Computed values

CaCu$_{2}$Si [P6$_{3}$/mmc, #194], (0001) facet by r2SCAN meta-GGA => adsorption energy of whole H2O in r2SCAN -0.76 eV
Hf2Ge [I4/mcm], (112) surface by r2SCAN meta-GGA => adsorption energy of whole H2O in r2SCAN -1.23 eV
Zr3AlN [Cmcm], (130) surface by r2SCAN meta-GGA => adsorption energy of whole H2O in r2SCAN -0.97 eV
Ta$_{4}$Mo$_{3}$Fe [Pmmm, #47], (001) facet by r2SCAN meta-GGA => adsorption energy of whole H2O in r2SCAN -0.80 eV
V$_{8}$Tc [R$\bar{3}$, #148], (2$\bar{1}$$\bar{1}$3) facet by r2SCAN meta-GGA => adsorption energy of whole H2O in r2SCAN -0.69 eV
CaLa2Sb2 [I4/mmm], (001) surface by r2SCAN meta-GGA => adsorption energy of whole H2O in r2SCAN -0.71 eV
pyrochlore In$_{2}$Ir$_{2}$O$_{7}$, (111) facet by r2SCAN meta-GGA => adsorption energy of whole H2O in r2SCAN -1.02 eV
Zr$_{4}$N$_{5}$ [C2/m, #12], (201) facet by r2SCAN meta-GGA => adsorption energy of whole H2O in r2SCAN -0.92 eV
FeIr3 [Pm-3m], (111) surface by r2SCAN meta-GGA => adsorption energy of whole H2O in r2SCAN -0.47 eV
ZrCoGa [P-62m], (11-21) surface by r2SCAN meta-GGA => adsorption energy of whole H2O in r2SCAN -1.05 eV
Cd$_{2}$Sn$_{2}$Sb$_{3}$As [C2, #5], (110) facet by r2SCAN meta-GGA => adsorption energy of whole H2O in r2SCAN -0.54 eV
Zr3TaC2N2 [R-3m], (01-18) surface by r2SCAN meta-GGA => adsorption energy of whole H2O in r2SCAN -0.77 eV